Simulation summary

PET-OMAD-S (machine-learned potential) run on AuSScTe (R3m, rhombohedral) finished: cell volume per atom = 25.9 Å³/atom
r2SCAN run on Rh-Pt-Ni-Al compound RhPtNi3Al10 (Pm, monoclinic) finished: density of states within about 0.4 eV of the Fermi energy = 0.357 states/eV per atom
PBEsol run on Be2S4SeZn3 (R3m, rhombohedral) finished: directionally averaged hole effective mass (harmonic mean) = 0.474 m0
HSE06 run on niobium vanadium selenide Nb3VSe8 (P3m1, trigonal), +3.38% shear strain between [0001] and [1-100] finished: maximum site-projected spin moment = 1.246 μ_B
r2SCAN run on AlB2-type ScB2 (P6/mmm), -1.5% uniaxial strain along [1-100], other dimensions held (remark: without LO-TO splitting) finished: highest optical phonon frequency at Γ = 796 1/cm
PET-OMat-S (machine-learned potential) run on lanthanum praseodymium chloride LaPrCl6 (P-6, hexagonal), +2.4% biaxial strain in the (0001) plane finished: cell volume per atom = 27.7 Å³/atom
rev-vdW-DF2 run on lonsdaleite (C) finished: bulk modulus K = 435 GPa; vs expt.: C (diamond, Fd-3m): bulk modulus 440 GPa
r2SCAN run on Ge2SiSn (Pmm2, orthorhombic), -3% biaxial strain in the (010) plane finished: E(ε) − E(0) = 22.35 meV atom⁻¹, mean biaxial stress (tension positive) = -4.791 GPa
r2SCAN run on barium silver zirconium telluride BaAg2ZrTe4 (Cmm2, orthorhombic) finished: directionally averaged hole effective mass (harmonic mean) = 0.583 m0, polycrystalline shear modulus in the Voigt-Reuss-Hill approximation = 9.95 GPa, VRH-averaged elastic modulus E = 25.84 GPa, Voigt-Reuss-Hill Poisson ratio ν_VRH = 0.299, polycrystalline P-wave velocity = 2.483 km/s
optB86b-vdW run on S3Se2Sn4Te3 (Pm, monoclinic), -1.2% uniaxial strain along [010] finished: density of states within about 0.4 eV of the Fermi energy = 0.304 states/eV per atom
PBEsol run on Ba2BiTaO6 (R-3), -1.6% biaxial strain in the (0001) plane finished: lowest optical phonon frequency at Γ (imaginary shown as negative) = -58.54 1/cm
PET-OMAD-S (machine-learned potential) run on CdHgSTe (R3m) finished: formation enthalpy = -0.27 eV atom⁻¹